| Crystal | Case | Theory | R(As-As) in the transition-state geometry, new bond [angstrom] | Transition-state interatomic distance of the C–Ga bond made in the reaction [angstrom] | d(As–C) at the TS (bond cleaved) [angstrom] | Lower bound on the imaginary frequency of the transition state [cm⁻¹] |
|---|---|---|---|---|---|---|
| bare GaAs(110) surface | reaction As(CH3)3(g) → As(CH3)2* + CH3* (dissociative adsorption; As(CH3)2 goes to the As atom and CH3 to the Ga atom) at two bonded surface atoms (bare Ga and bare As), 1.35 nm² cell | r2SCAN+rVV10 | 3.03 | 2.10 | 2.75 | 210 |